Calculated properties

Q: What does r2SCAN+rVV10 give for SF₆ (sulphur hexafluoride) (C2/m)?
A: The S–F nearest-neighbor distance is 1.57 angstrom.

Task: estimate the r2SCAN+rVV10 result for C₁₁H₁₁NO₄ (P-1).
Answer: ΔH_f -0.4 eV/atom